I4/mmm SrO2(001) on Fm-3m PbSe(100) by r²SCAN+rVV10 with HSE06 band edges (remark: this method missed its lab check) => E<sub>c</sub>(SrO<sub>2</sub>) - E<sub>c</sub>(PbSe) 2.90 eV
tetragonal AlInP<sub>2</sub>(001) [zincblende (100)]/cubic AlAs(100) heterointerface, coincidence cell 2 by r²SCAN+rVV10 with HSE06 band edges (remark: not checked against measurements) => E<sub>c</sub>(AlInP<sub>2</sub>) - E<sub>c</sub>(AlAs) 0.10 eV
cubic RuSi(100)/orthorhombic PbBr<sub>2</sub>(100) heterointerface by r²SCAN+rVV10 with HSE06 band edges (remark: this method missed its lab check) => E<sub>c</sub>(RuSi) - E<sub>c</sub>(PbBr<sub>2</sub>) -0.13 eV
chalcopyrite CaGeN<sub>2</sub>(110)/tetragonal CaO<sub>2</sub>(001) heterointerface by r²SCAN+rVV10 with HSE06 band edges (remark: this method missed its lab check) => E<sub>c</sub>(CaGeN<sub>2</sub>) - E<sub>c</sub>(CaO<sub>2</sub>) 0.64 eV
tetragonal PrOBr(001)/monoclinic BiS<sub>2</sub>(10-1) heterointerface by r²SCAN+rVV10 with HSE06 band edges (remark: 4f levels left out; this method missed its lab check) => E<sub>c</sub>(PrOBr) - E<sub>c</sub>(BiS<sub>2</sub>) 2.52 eV
chalcopyrite MgGeP<sub>2</sub>(001)/tetragonal ZnSnP<sub>2</sub>(100) heterointerface by r²SCAN+rVV10 with dielectric-dependent hybrid r²SCAN band edges (remark: not checked against measurements) => E<sub>c</sub>(MgGeP<sub>2</sub>) - E<sub>c</sub>(ZnSnP<sub>2</sub>) 0.10 eV
hexagonal YCuO<sub>2</sub>(10-10)/tetragonal Bi<sub>2</sub>O<sub>2</sub>Se(101) heterointerface by r²SCAN+rVV10 with HSE06 band edges => E<sub>c</sub>(YCuO<sub>2</sub>) - E<sub>c</sub>(Bi<sub>2</sub>O<sub>2</sub>Se) 2.51 eV
hexagonal Si<sub>3</sub>N<sub>4</sub>(10-10)/rhombohedral Bi<sub>2</sub>GeTe<sub>4</sub>(0001) heterointerface by r²SCAN+rVV10 with HSE06 band edges (remark: this method missed its lab check) => E<sub>c</sub>(Si<sub>3</sub>N<sub>4</sub>) - E<sub>c</sub>(Bi<sub>2</sub>GeTe<sub>4</sub>) 4.09 eV
cubic CdSe(110)/cubic CdS(110) heterointerface by r²SCAN+rVV10 with HSE06 band edges (remark: this method missed its lab check) => E<sub>c</sub>(CdSe) - E<sub>c</sub>(CdS) -0.16 eV
orthorhombic Bi<sub>2</sub>GeO<sub>5</sub>(100)/orthorhombic La<sub>3</sub>TaO<sub>7</sub>(100) heterointerface by r²SCAN+rVV10 with HSE06 band edges (remark: this method missed its lab check) => E<sub>c</sub>(Bi<sub>2</sub>GeO<sub>5</sub>) - E<sub>c</sub>(La<sub>3</sub>TaO<sub>7</sub>) -1.43 eV
I-42d AgInSe2(101) on R-3 BiI3(01-12) by r²SCAN+rVV10 with HSE06 band edges (remark: this method missed its lab check) => E<sub>c</sub>(AgInSe<sub>2</sub>) - E<sub>c</sub>(BiI<sub>3</sub>) 0.06 eV
cubic SiGe(110)/chalcopyrite MgGeP<sub>2</sub>(110) heterointerface by r²SCAN+rVV10 (remark: not checked against measurements) => E<sub>c</sub>(SiGe) - E<sub>c</sub>(MgGeP<sub>2</sub>) 0.13 eV